Calculated properties

- a-Si3N4 with 4.3 NH2/nm² and 4.3 NH/nm², reaction Mo(CO)6 → Mo(CO)5* + CO at a full inhibitor layer of acetylacetone (enol) (bound by Hacac + NH2* → C5H7O2* + NH3; 3.4 per nm²), A = 1.16 nm² per cell: ωB97M-V//r²SCAN+rVV10 (remark: not checked against measurements; from a constrained structure, not a true saddle; its edge-sharing tetrahedra may be unusually reactive; one patch of a glass that a learned potential made; the slab has a lower form) transition-state energy relative to the separated reactants 5.49 eV, transition-state energy relative to the adsorbed state 6.03 eV, transition-state energy difference between the inhibited and uninhibited surfaces (inhibited − uninhibited, each at its best site) 4.92 eV
- a-SiO2 slab with 4.1 surface OH per nm², reaction O-H* + Hf(NO3)4 → O-Hf(NO3)3* + HNO3 at a full inhibitor layer of acetic acid (bound by AcOH + OH* → C2H3O2* + H2O; 3.4 per nm²), A = 1.45 nm² per cell: r²SCAN+rVV10 (remark: not checked against measurements; one patch of a glass that a learned potential made; the slab has a lower form) transition-state energy relative to the separated reactants 0.11 eV, transition-state energy relative to the adsorbed state 1.63 eV, transition-state energy difference between the inhibited and uninhibited surfaces (inhibited − uninhibited, each at its best site) 0.60 eV, adsorbed-product state energy with respect to the isolated reactants 0.08 eV, net reaction energy with reactants and products at infinite separation -0.02 eV